Simulation summary

| compound | case | method | remark | change in the ferromagnetic slab's spin moment on coating [μB per molecule] |
|---|---|---|---|---|
| bare Ni(111) surface | ordered monolayer of the alkyne C20H38 (R-C≡CH → RCC* + ½ H2, R = octadecyl), molecules packed at 5.5 per nm², 2 to a cell | rev-vdW-DF2 | not checked against measurements; uncertain by about 0.2 μB | -1.2 |